DFT results

At the PBEsol level, monoclinic Fe7Co5Ni2 (space group P2/m, No. 10) (+2% uniaxial strain along [001], other dimensions held) shows a mean distance to the nearest neighbour of 2.422 Å, a shortest distance from Ni to its first shell of neighbours of 2.418 Å and a longest distance from Ni to its first shell of neighbours of 2.785 Å.

According to WC, TaZr2C3 (space group I4/mmm) (remark: doubtful: it includes the strain energy of another functional's geometry) has a formation energy of -0.91 eV per atom.

At the PBEsol level, B2 TiRu shows a density of 8.769 g/cm³, a mean distance to the nearest neighbour of 2.636 Å, a lattice constant a of 3.044 Å and a mean distance from the Ru site to its 8 nearest neighbours of 2.636 Å. Experiment gives it a = 3.067 Å (B2).

According to rev-vdW-DF2, monoclinic manganese chloride (MnCl2) (space group C2/m, No. 12) (+2.4% biaxial strain in the (001) plane) has a largest spin moment on one atom of 4.418 μB, an energy relative to the unstrained cell of 5.184 meV/atom and a mean in-plane stress, positive in tension of 1.687 GPa.

According to r²SCAN, CdZnTe2 (space group P3m1) (+1.6% biaxial strain in the (0001) plane) has a hole mass (harmonic mean over directions) of 0.275 m_e.

According to PBE, Sc3InN4 (space group Fmmm) (remark: doubtful: it includes the strain energy of another functional's geometry) has a formation energy of -1.53 eV per atom.

At the PET-OMat-S (machine-learned potential) level, trigonal GaInAlN3 (space group P3m1, No. 156) shows an elastic constant C44 of 102.3 GPa, a Poisson's ratio (Hill average) of 0.242, a longitudinal speed of sound in a polycrystal of 7.236 km/s, a transverse speed of sound in a polycrystal of 4.219 km/s and an elastic Debye temperature of 638.5 K.

According to LDA, trigonal HfSnNbSe6 (space group P3m1, No. 156) has a density of states within about 0.2 eV of the Fermi level of 0.310 states/eV per atom.